Simulation summary

DFT-LDA gives MgVRh2 in Fm-3m (remark: doubtful: it includes the strain energy of another functional's geometry) a formation energy of -0.38 eV per atom.

PET-OMat-S (machine-learned potential) gives MnGe7SeTe7 in Cm a formation energy of -0.11 eV per atom.

DFT (PBEsol) predicts that Fe7Pt2Pd5 in P4/mmm has a formation energy of -0.08 eV per atom.

PET-MAD-S 1.6 (machine-learned potential) predicts that In4NPAs2 in P3m1 has a formation energy of -0.15 eV per atom.

PET-OMAD-S (machine-learned potential) gives ordered Ge0.25Sn0.75Te0.25Se0.75 in Immm a formation energy of -0.34 eV per atom.

MACE-MPA-0 (machine-learned potential) predicts that LiTiRhSn in F-43m has a formation energy of -0.66 eV per atom.

HSE06 hybrid DFT gives Mg4HfSiO8 in P3m1 a formation energy of -2.92 eV per atom.

HSE06 hybrid DFT gives NiAu4Cu3 in Pmmm a formation energy of -0.02 eV per atom.

DFT-LDA gives MoPt3 in Pmmm (remark: doubtful: it includes the strain energy of another functional's geometry) a formation energy of -0.27 eV per atom.

HSE06 hybrid DFT gives TaGeW2Si2 in Amm2 a formation energy of 0.15 eV per atom.

DFT-LDA predicts that MgIrRuMnC in Pmmm (remark: not the ground state) has a formation energy of -0.03 eV per atom.

DFT-LDA gives Ba2CoCuN2 in Pmmm (remark: doubtful: it includes the strain energy of another functional's geometry) a formation energy of -0.57 eV per atom.

HSE06 hybrid DFT gives CdInBiTe in R3m a formation energy of -0.31 eV per atom.

HSE06 hybrid DFT predicts that Y4Sn3Si5 in C2 has a formation energy of -0.43 eV per atom.

DFT (PBEsol) gives Y2PdAu3Ga4 in P-4m2 a formation energy of -0.70 eV per atom.

AM05 predicts that MgZr3As in Pm-3m has a formation energy of -0.05 eV per atom.